Simulation summary

single Ru adatom on fcc Co(100)
functional: transition-state theory on r2SCAN+rVV10 with RPBE's prefactor
remark: this method missed its lab check on barriers
single-path hopping rate in the most favorable direction at 25 °C: 0.37 s⁻¹
single-path hopping rate in the most favorable direction at 100 °C: 140 s⁻¹
single-path hopping rate in the most favorable direction at 250 °C: 130000 s⁻¹
single-path hopping rate in the most favorable direction at 400 °C: 5.4e+06 s⁻¹

zinc blende indium phosphide [F-43m, No. 216], F_{P} center, q = +2, F displaced from the lattice site after relaxation
functional: r2SCAN meta-GGA
remark: rough, as a distortion around the defect is nearly unstable
smallest eigenvalue of the on-site force-constant matrix of F: 1.2 eV/Å²
on-site IFC of F (intermediate axis): 2.4 eV/Å²
F self-force constant along the stiffest principal axis: 5.6 eV/Å²

process GeH3F(g) + e⁻ → GeH2F(g) + H⁺(g) + 2e⁻
functional: r2SCAN-D4//ωB97X-D3(BJ)
remark: not checked against measurements
0 K thermochemical limit for the reaction: 17.05 eV

CF2 on Rh(211)
functional: RPBE//rev-vdW-DF2
remark: the same calculation in rev-vdW-DF2 missed its lab check
E_form (ref. HF(g), CH4(g), H2(g)): 2.20 eV

H at an interstitial site in amorphous In-Ga-Zn oxide (In:Ga:Zn = 1:3:6 at. ratio)
functional: HSE06 hybrid DFT
remark: a learned potential made the glass; not checked against measurements; only 16 of 32 sites gave a value; a larger cell would probably lower r2SCAN's barrier at some sites
σ of the lowest single-hop energy barrier over sites, metal-bound H → hydroxyl, charge -1: 0.33 eV

Si(110), with one H on each top Si atom, etch step (*Si)(*SiH)2Si(OH) + H2O(g) + H2O(g) → (*Si)(*SiH)Si(OH)2 + *SiH2 + H2O(g) (H2O breaking the Si-Si chain bond, with a second H2O as the proton's relay), 1.25 nm² cell
functional: r2SCAN+rVV10
remark: its k-points omit Γ, so the gap may be too wide
E_LUMO of the reacted slab (E_vac = 0, any gas product removed): -3.15 eV

interstitial O2 in a-InGaZnO with In:Ga:Zn = 3:1:2, site beside a cavity, triplet O2 when q = 0, no metal–O bond at either end, n-type limit with EF at the CBM, vs. O2 gas
functional: HISS
remark: a learned potential made the glass; not checked against measurements, and a related check on crystals missed; without dispersion; one site in one model; includes a lasting rearrangement of the glass
E_form, charge state -1: -0.13 eV
E_form, charge state -2: -0.81 eV

the reaction Ta(CH3)2Cl* → Ta(CH3)Cl* + CH3* on N-terminated ε-TaN(10-11)
functional: rev-vdW-DF2
remark: this method missed its lab check
Ea from the adsorbed reactant: 0.25 eV

P_S point defect in 1L Janus WSSe (2H), free-standing
functional: HSE06 hybrid DFT
q at EF = E_VBM + Eg/2: -1 e
largest stable q (signed): 0.00 e
minimum stable charge state: -1 e

Ir [Fm-3m], Ta on Ir's site at the 1/2⟨110⟩ edge dislocation, Burgers vector 1/2⟨110⟩, line along ⟨112⟩, glide plane (111), one defect per 9.4 Å of line
functional: RPBE on PBEsol geometries
remark: the same calculation in r2SCAN missed its lab check in other metals
binding energy to the dislocation (positive = attractive): 0.60 eV

the gas-phase dissociation BMe(OH) → BMe + OH
functional: r2SCAN-D4//ωB97X-D3(BJ)
remark: not checked against measurements
BDE(0 K): 5.47 eV

bare Mo(110), surface Mo atom (bonded to 10 Mo, and to 3 C of the adsorbate; 0.1 Å above the adsorbate-free surface's top heavy atom) beside intact adsorbed pyridine, coverage 0.89 per nm²
functional: r2SCAN on r2SCAN+rVV10 geometries
Bader effective charge of molybdenum in the ground state: 0.29 e
final-state Bader charge of Mo, including the core-hole charge: -0.17 e